Calculations on cubic AgTeS in P213 with the learned potential PET-MAD yield an energy of the lowest-lying other structure found minus that of the crystal (machine-learning interatomic potential at its own optimised geometries) of 8 meV atom⁻¹.
With the learned potential PET-MAD, we obtain for tetragonal LiMg2Tl5 in P4/mmm an energy of the lowest-lying other structure found minus that of the crystal (machine-learning interatomic potential at its own optimised geometries) of -12 meV atom⁻¹.